Q: What does rev-vdW-DF2 give for a 4-atom Ru cluster on a free monolayer of MoS2, with one top S in 16 missing (lowest form found, unreacted with the surface) (remark: the same calculation in r2SCAN+rVV10 missed its lab check; rests on an intact structure that is metastable against reacting with the surface)?
A: The formation energy per atom with respect to bulk metal is 2.27 eV and the energy released per atom on forming the adsorbed cluster from free gas-phase atoms (positive if exothermic) is 4.89 eV.

Q: What does HSE06 give for orthorhombic Pca2_1 Hf0.5Zr0.5O2 with Gd and Ce on 12.5% and 6.25% of the cation sites and compensating V_O on 3.12% of the O sites (fully relaxed, single Hf13Zr13Gd4Ce2O62 SQS) (remark: not checked against measurements; the polar phase is strongly distorted; a more distorted form of the stress-free polar phase is lower; 4f levels left out)?
A: The calculated Eg (counting any defect levels) is 4.05 eV.

Task: estimate the PBEsol result for polar orthorhombic (Pca21) Hf0.5Zr0.5O2 with Lu on 3.12% of the cation sites and Ta on 3.12% of the cation sites (stress-free, one quasi-random Hf15Zr15LuTaO64 cell, uniform polarization reversal with oxygen crossing the cation planes, through Pbcm) (remark: the same calculation in r2SCAN+rVV10 missed its lab check; real films switch at far lower fields).
Answer: Ec (intrinsic, max. path slope, forward) 16.8 MV/cm and intrinsic Ec from the steepest slope of the path (backward) 17.1 MV/cm

Q: What does r²SCAN+rVV10 give for V adatom on a free-standing 1T-HfS2 monolayer with a nearest-neighbour S divacancy across the layer, one vacancy in the top and one in the bottom face (remark: not checked against measurements)?
A: The permeation barrier across the sheet, referenced to the landing site is 1.96 eV.

Task: estimate the DD-PBE0 on HSE06 geometries result for a pair made of a Ga-for-Si substitution and H in an interstitial position in α-quartz silica (P3_221, no. 154) (charge -1, spin 1/2, about C1 symmetry, nucleus: Si with 4 O at 1.57 to 1.63 Å, 3.23 Å from the atom with the most spin) (remark: this charge is never the stable one).
Answer: integrated spin magnetization in the atom's Voronoi volume 0.005 electrons

Task: estimate the PBEsol on HSE06 geometries result for a pair made of a Fe-for-Ga substitution and a Ga monovacancy in wurtzite gallium nitride (P6_3mc, no. 186) (charge -2, spin 3, about C1 symmetry, nucleus: Ga with 4 N at 1.86 to 1.98 Å, 3.13 Å from the atom with the most spin, mean of 2 alike) (remark: not a gapped ground state in this method).
Answer: e²qQ/h for ⁶⁹Ga -21.9 MHz and integrated spin magnetization in the atom's Voronoi volume 0.030 electrons

Q: What does RPBE//rev-vdW-DF2 give for the reaction AlH(CH3)F* → AlH(CH3)* + F* on Al-terminated Al3Ta(110) (remark: this method puts whole depositions too far uphill)?
A: The reaction energy for separately adsorbed reactants and products is 0.60 eV.

Q: What does HSE06+rVV10 on r²SCAN+rVV10 geometries give for one W atom on free-standing graphene with a single C vacancy, at 2% biaxial tension (remark: not checked against measurements; leaving the opening costs more)?
A: The permeation barrier across the sheet, referenced to the landing site is 3.58 eV.

Task: estimate the r²SCAN+rVV10 result for the etch step (*Si)2(*SiH)CH + F2(g) → (*Si)2CHF + *SiHF (F2 breaking the C-Si dimer bond; C in place of the reacting Si atom) on Si(100)-(2×1):H with one H per dimer atom (simulation box with 1.18 nm² in-plane area) (remark: the product probably lies well above its usual form).
Answer: equilibrium length of the product's new C-F bond 1.43 angstrom and equilibrium length of the product's new Si-F bond 1.63 angstrom

Q: What does scalar-relativistic r²SCAN give for a free pair of neutral chlorine and potassium atoms (most stable electronic state found)?
A: The highest occupied molecular orbital (HOMO) energy at r = 0.45 Å is -2.02 eV, the highest occupied molecular orbital (HOMO) energy at r = 0.5 Å is -2.49 eV, the highest occupied molecular orbital (HOMO) energy at r = 0.6 Å is -3.55 eV, the highest occupied molecular orbital (HOMO) energy at r = 0.7 Å is -3.84 eV, the highest occupied molecular orbital (HOMO) energy at r = 0.8 Å is -3.62 eV and the highest occupied molecular orbital (HOMO) energy at r = 0.9 Å is -2.02 eV.

Q: What does LAK on r²SCAN geometries give for an In atom (bonded to 6 O; 3.04 Å from the defect) at interstitial H (charge -1; as a hydroxyl; nearest metals Zn at 2.4 Å, Zn at 2.4 Å, Zn at 2.6 Å, In at 2.9 Å and In at 3.0 Å) in amorphous In-Ga-Zn oxide (In:Ga:Zn = 2:1:2) (remark: such values missed their lab check, which had only other elements; a learned potential made the glass; it may ionize in a larger cell; metals trap two of the electrons, and in HSE06 such forms are almost never as stable as charge +1; includes a lasting rearrangement of the glass)?
A: The ¹¹⁵In C_Q is 214 MHz.

Task: estimate the HSE06 ΔSCF on r²SCAN geometries result for the O atom (of those within 4 Å) whose 1s level changes most at an O vacancy (charge +2) in low-density a-InGaZnO4 (ρ = 4.75 g/cm³) (remark: not checked against measurements; a learned potential made the glass; without the cell's charged background, about 0.2 eV higher per unit of positive charge; some sites aren't minima in HSE06; some sites include a lasting rearrangement of the glass).
Answer: O 1s ⟨ΔEb⟩ over 31 sites (zero at the mean O binding energy of the film without defects) 0.58 eV, O 1s chemical shift with respect to the average O 1s binding energy in the defect-free film, lowest of 31 sites -0.28 eV, O 1s chemical shift with respect to the average O 1s binding energy in the defect-free film, highest of 31 sites 1.23 eV, site-averaged oxygen 1s core-electron binding energy shift (ΔCEBE) for the 3 sites bonded to 2 gallium and 1 zinc atoms, relative to the oxygen mean in the defect-free film 0.79 eV, site-averaged oxygen 1s core-electron binding energy shift (ΔCEBE) for the 4 sites bonded to 2 indium and 1 gallium atoms, relative to the oxygen mean in the defect-free film 0.27 eV and site-averaged oxygen 1s core-electron binding energy shift (ΔCEBE) for the 3 sites bonded to 3 indium and 1 zinc atoms, relative to the oxygen mean in the defect-free film 0.11 eV

Task: estimate the r²SCAN ΔSCF on r²SCAN+rVV10 geometries result for a surface N atom (bonded to H and Si, and to Si of the adsorbate; 0.3 Å below the adsorbate-free surface's top heavy atom) beside reacted SiHMe3 (split into C3H9Si (on N) and H (on Si)) on amorphous Si3N4 with 4.3 NH2 and 4.3 NH per nm² (coverage 0.86 per nm²) (remark: its lab check passed, but had no case like this; one small patch, and a learned potential made the glass; the surface is metastable, as it has a lower form; other products may be lower).
Answer: BE(N 1s) relative to E_vac of the surface prior to adsorption (single-line experimental calibration) 401.45 eV, N 1s chemical shift referenced to the substrate's own N 1s line 0.43 eV, N 1s core-level shift excluding final-state screening, relative to the same line of the substrate 0.04 eV and relaxation contribution to the N 1s chemical shift with respect to the substrate peak 0.39 eV

Q: What does r²SCAN+rVV10//rev-vdW-DF2 give for dissociation of adsorbed HCl into Cl* and H* on Ru(0001) at a Cl precoverage of 7.9 nm⁻² (slab area 1.02 × 10⁻¹⁴ cm² per cell) (remark: the same calculation in rev-vdW-DF2 missed its lab check on clean surfaces' barriers; it binds differently on the clean surface; the clean surface's value is doubtful)?
A: The difference in gas-referenced transition-state energy between the covered and clean surfaces (covered − clean) is 0.54 eV.

Q: What does LDA give for anatase TiO2 with 4 Si for Ti in 8 formula units (one quasi-random cell, stress-free, space group P2221, the ideal anatase cell's axes a ≤ b, single domain at 0 K and fixed strain) (remark: the same calculation in r2SCAN+rVV10 missed its lab check; a very soft mode makes the permittivity uncertain along one axis)?
A: The lowest principal value of the static dielectric constant κ is 14.2, the intermediate principal value of the static permittivity tensor is 18.7 and the maximum principal static relative permittivity is 22.7.

Task: estimate the LAK on r²SCAN geometries result for a Zn atom (bonded to 4 O; 3.07 Å from the defect) at interstitial H (charge -1; as a hydroxyl; nearest metals Ga at 2.5 Å, Ga at 2.6 Å, In at 2.8 Å, Ga at 3.1 Å and Ga at 3.1 Å) in a-InGaZnO (In:Ga:Zn = 2:1:1) (remark: such values missed their lab check; a learned potential made the glass; it may ionize in a larger cell; metals trap two of the electrons, and in HSE06 such forms are almost never as stable as charge +1; includes a lasting rearrangement of the glass).
Answer: ⁶⁷Zn NMR quadrupolar coupling parameter C_Q 20.1 MHz

Q: What does r²SCAN+rVV10 give for the reaction SnCl4 → SnCl3* + Cl* on amorphous Al2O3 with 7.2×10¹⁴ OH/cm² (1.11 nm² of surface per supercell) (remark: this method missed its lab check on barriers; one patch of a glass that a learned potential made; other bonds change too; the slab has a lower form)?
A: The ETS − EIS, with the adsorbed state as initial state (IS) is 0.56 eV and the saddle-point energy relative to the isolated reactants is -1.04 eV.

Q: What does CCSD(T)//ωB97X-D3(BJ) give for the gas-phase dissociation AlMe2(OAc) → AlMe(OAc) + CH3 (remark: not checked against measurements)?
A: The energy required to break the bond at T = 0 K is 3.70 eV.

Q: What does LAK + Landauer transport give for the contact between hcp Re(0001) (bottom) and fcc Cu(111) (top) (listed bottom to top, common cell with 13:16 surface unit cells, peak strain 0.8%, successive crystals' close-packed directions rotated 14°) (remark: the same calculation in r2SCAN missed its lab check; an idealized interface)?
A: The specific resistance (resistance × area) is 1.62 fΩ m², the average electron reflection coefficient, incident from the bottom Re is 71.1 %, the average reflection probability R for electrons incident from the upper Cu side is 62.9 % and the conductance per area from the Landauer formula is 0.4131 ×10¹⁵ S/m².

Q: What does LDA on r²SCAN+rVV10 geometries give for a free-standing (001) slab of polar orthorhombic (Pca21) Hf0.5Zr0.5O2 with 6 cation layers (polar axis c, Hf and Zr in alternate planes, 1×2 cell, with 2 × (OH⁻ added on the positive face and H⁺ added on the negative face), doped with 2 N for O and 1 O vacancy per 53 Å² cell, dopants in the outermost cation layer at the polarization's negative face) (remark: not checked against measurements; includes a lasting rearrangement of the host; sensitive to the arrangement of H)?
A: The ΔE_vac(doped) − ΔE_vac(undoped) with ΔE_vac taken as positive minus negative polar face is -1.03 eV.

Q: What does ωB97M-V/SMD//B3LYP-D4 with no outer waters give for the aqueous [Co(H2NSO3)(H2O)5]⁺ ion (octahedral, quartet, ligand bound by 1 amide N; ligand, in any protonation state: sulfamate)?
A: The HOMO energy is -10.423 eV, the energy of the lowest unoccupied molecular orbital (which may be diffuse) is 0.426 eV, the implicit solvation energy is -459.6 kJ/mol and the dipole moment relative to the centre of mass is 24.90 D.

Q: What does B3LYP-D4/C-PCM give for the aqueous cleavage of the Hf-O bond of Hf(OH)3-OZr(OH)3 (a cluster model of doped or mixed HfO2) by HF with H3O⁺ (1 M pre-complexed etchant, +3 explicit H2O, new metal-ligand bond forms first) (remark: this method missed its lab check; another path, with a much lower barrier, may be taken instead; the metal has fewer neighbors than in many solids, so may react far more easily than its film; the metal may hold too few waters; ωB97M-V's barriers on metals are below measured ones; forms with a further bridge, which can be much lower, were left out)?
A: The free energy difference at 25 °C between the two points that fix the ωB97M-V barrier (upper minus lower) is 62.1 kJ/mol.

Task: estimate the r²SCAN+rVV10 result for the reaction HfCp2Cl2 → Hf(C5H5)2Cl* + Cl* (HfCp2Cl2 = dichlorobis(cyclopentadienyl)hafnium) on amorphous Ta2O5 with 4.7×10¹⁴ OH/cm² (1.27 nm² of surface per supercell) (remark: this method missed its lab check on barriers; one patch of a glass that a learned potential made; the slab has a lower form).
Answer: ETS − EIS, with the adsorbed state as initial state (IS) 0.47 eV and saddle-point energy relative to the isolated reactants -1.00 eV

Q: What does r²SCAN+rVV10 give for 4H-SiC(0001), with one H on each top Si atom, after adsorbing 3.1 HCl per nm² (0.98 nm² cell) (remark: a rebuilt layer, which a real surface needn't reach; from a provisional projection; on the hexagonally stacked one of this polytype's two terraces)?
A: The mean ICOHP per H-Si bond, added H with 1 Si neighbors is -6.28 eV and the ⟨ICOBI⟩(H–Si), added H, CN_Si = 1 is 0.87.